SevenNet-0 (machine-learned potential) run on zinc fluorosilicate [No. 225] finished: cell volume per atom = 13.1 Å³/atom
HSEsol run on TiNb2CN2 [No. 164] (remark: without LO-TO splitting) finished: ω_max(Γ) = 693 cm⁻¹
PBEsol run on Cd3Hg3Se2Te4 [Cm], -1.2% uniaxial strain along [010] finished: theoretical VBM–CBM gap = 0.00 eV
LDA run on Zr2AlN [No. 166] finished: heat of formation = -1.28 eV/atom
GFN1-xTB (tight binding) run on GaAlP2 [No. 115] finished: relative energy vs. the R3m polymorph = -3.17 meV/atom
LDA run on BaZn2Si2 [No. 164] finished: heat of formation = -0.08 eV/atom
r²SCAN run on strontium zinc oxide [No. 166], (0001) biaxial strain, ε = -2.4% finished: elastic strain energy = 6.939 meV/atom, ⟨σ∥⟩ (tension positive) = -2.394 GPa
PBEsol run on CoBiTe [No. 31] finished: DOS near EF (about ±0.2 eV) = 0.455 states/eV per atom
PBEsol run on BaSrCaRuO6 [No. 82] finished: cell volume per atom = 13.8 Å³/atom
PBEsol run on AuCNS [No. 58] finished: electron band mass = 0.72 m_e
optB88-vdW run on PtCoNi2Si2 [No. 99] (remark: doubtful: it includes the strain energy of another functional's geometry) finished: heat of formation = -0.45 eV/atom
WC run on Ti3Sn [No. 221], +1% [111] uniaxial strain, lateral dimensions fixed finished: DOS near EF (about ±0.2 eV) = 1.511 states/eV per atom
PBEsol run on TiIrNiZn [No. 119] (remark: doubtful) finished: Drude plasma frequency for light polarized along c = 7.222 eV, ρλ along the c-axis = 5.312 10⁻¹⁶ Ω m²
r²SCAN+D3(BJ) run on WVSe3Te [No. 156] finished: DOS near EF (about ±0.4 eV) = 0.221 states/eV per atom, spin polarisation of the electronic states near the Fermi level = -14.31 %, maximum atom-resolved spin moment = 1.152 Bohr magnetons
WC run on Ca2Mg4Te3S3 [C2/m] (remark: doubtful: it includes the strain energy of another functional's geometry) finished: energy of mixing ΔE_mix (reference states: CaMg2S3 and CaMg2Te3, both in space group P-3m1) = 86.45 meV/atom
r²SCAN run on WCo [P4/mmm] finished: in-plane ρλ product = 7.173 10⁻¹⁶ Ω m², ρλ along the c-axis = 9.441 10⁻¹⁶ Ω m²
HSE06 run on Sr2Ag3In [No. 8] (remark: without LO-TO splitting) finished: ω_max(Γ) = 136 cm⁻¹
CHGNet 0.3.0 (machine-learned potential) run on GaAl3N4 [P3m1], +1.5% uniaxial strain along [0001] finished: cell volume per atom = 10.9 Å³/atom
PBEsol run on NaMgBN2 [No. 119] finished: ρ = 1.933 g/cc, average distance from each atom to its closest neighbor = 1.696 Å, lattice parameter a = 4.091 Å, unit-cell parameter c = 8.841 Å, mean bond length between the Na site and its 4 nearest neighbours = 2.221 Å
HLE16 run on Li2TlPO4 [No. 121] finished: direction-averaged optical dielectric constant = 2.851, n∞ (orientational average) = 1.689, optical anisotropy Δn (ne − no) = -0.017
PBEsol run on Mg2AsH [No. 166] finished: bulk modulus B0 = 43 GPa
HSE06 run on MgY2Zn [No. 225] finished: lowest zone-center optical phonon frequency (negative if imaginary) = 102.9 cm⁻¹
HSE06 run on BeZn2Te3 [No. 36] finished: theoretical VBM–CBM gap = 2.68 eV
TM run on TaAl2 [No. 191], at the lattice parameters of ZrAl2 finished: theoretical VBM–CBM gap = 0.00 eV
r²SCAN+SOC run on WMo2STe3Se2 [No. 8] finished: theoretical lowest direct band-gap energy E_dir = 1.210 eV
r²SCAN run on ZrGa2 [No. 191] finished: DOS near EF (about ±0.2 eV) = 0.166 states/eV per atom, average Fermi velocity = 4.901 10⁵ m/s
r²SCAN run on HfIrSi2 [No. 31] finished: cell volume per atom = 15.1 Å³/atom
PET-MAD-S 1.6 (machine-learned potential) run on SrMgZn5 [No. 119] finished: polycrystalline shear modulus in the Voigt-Reuss-Hill approximation = 28.12 GPa, isotropic Young's modulus in the Voigt–Reuss–Hill (VRH) scheme = 71.93 GPa, elastic stiffness c11 = 112.0 GPa, elastic stiffness c12 = 33.12 GPa, elastic stiffness c13 = 22.10 GPa, elastic stiffness c33 = 109.9 GPa
SevenNet-l3i5 (machine-learned potential) run on BaVO2H [No. 123] finished: cell volume per atom = 13.3 Å³/atom
r²SCAN run on TaTi3C2Si2 [No. 25] finished: heat of formation = -0.34 eV/atom
PBEsol run on BaAlSiN3 [No. 4] finished: polycrystalline shear wave velocity = 4.498 km s⁻¹, θD^el = 636.9 K
PBEsol run on Ga2AsSb [P4/nmm] (remark: without LO-TO splitting) finished: ω_max(Γ) = 187 cm⁻¹